Computed values

Task: estimate the SOGGA result for the (100) surface of Nb8Au (I4/mmm) (9.7 Å film).
Answer: density of states within about 0.2 eV of the Fermi level 1.279 states/eV per atom

Q: What does DFT (r2SCAN) give for the (010) Ge2 Si3 Sn1 surface (#8) (4.0 Å film, hydrogen-capped)?
A: The electron affinity is 2.93 eV.

Task: estimate the PET-OMat-S (machine-learned potential) result for Ag1 Au2 Ga1 Sc4 (#166).
Answer: volume 19.8 Å³ per atom

Task: estimate the hybrid DFT (HSE06) result for Cd3 Mg1 Se6 Zn2 (#156).
Answer: computed widest gap near the Fermi level 1.802 eV and computed gap between filled and empty levels 1.802 eV

Task: estimate the hybrid DFT (HSE06) result for the (101̄0) Au1 Cu2 Mg3 Y3 surface (#189) (12.8 Å film) (remark: doubtful: it includes the strain energy of another functional's geometry).
Answer: surface energy 1.23 J/m²

Task: estimate the DFT (PBEsol) result for RhPt4Cu7 (P-3m1).
Answer: density of states within about 0.4 eV of the Fermi level 0.562 states/eV per atom

Q: What does r2SCAN+rVV10 give for a neutral sulfur-on-tin antisite defect in Pb1 S2 Sn1 (#166) (32-atom cell)?
A: The computed widest gap near the Fermi level is 0.329 eV and the computed gap between filled and empty levels is 0.000 eV.
Measurements on undoped Pb1 S2 Sn1 (Pnma) find an optical gap of 1.05 eV.

Task: estimate the HSEsol result for a sheet of CrSeI (Pmmn) (1 layer).
Answer: net magnetic moment 1.00 μB per atom

Q: What does DFT (r2SCAN) give for the (010) Ba1 Ga1 Zn1 surface (#62) (7.3 Å film)?
A: The mean distance to the nearest neighbour is 2.858 Å, the distance between the film's outermost nuclei is 5.607 Å and the shortest distance between two atoms is 2.607 Å.

Task: estimate the r2SCAN+D3(BJ) result for a substitutional phosphorus impurity at the sulfur site (next to 3 W) in S6 Se2 V1 W3 (#44) (1 in 12).
Answer: substitution energy 2.04 eV

Q: What does rSCAN give for a neutral hafnium vacancy in Ag3 Hf1 Na1 S4 (#215) (36-atom cell) (remark: doubtful: the moment doesn't fit the electron count, so bands are partly filled on this k-mesh)?
A: The net spin moment of the cell is 2.446 μB and the largest spin moment on one atom is 0.246 μB.

Q: What does hybrid DFT (HSE06) give for the (010) Co1 Ga1 Zr2 surface (#11) (7.5 Å film) (remark: doubtful: it includes the strain energy of another functional's geometry)?
A: The surface energy is 1.84 J/m².

Task: estimate the PET-MAD-S 1.6 (machine-learned potential) result for Al4 S1 Se2 Te3 (#8).
Answer: bulk modulus 22 GPa

Task: estimate the optB88-vdW result for the (110) Ag7 Cu3 surface (#123) (4.0 Å film).
Answer: work function 4.58 eV

Task: estimate the DFT (PBEsol) result for ScGaO3 (C2/c).
Answer: hole mass (harmonic mean over directions) 2.273 m_e, shear modulus (Hill average) 64.55 GPa, Young's modulus (Hill average) 170.8 GPa, Poisson's ratio (Hill average) 0.323 and longitudinal speed of sound in a polycrystal 7.306 km/s

Task: estimate the DFT-LDA result for NbMoS4 (Cm).
Answer: formation energy -1.16 eV per atom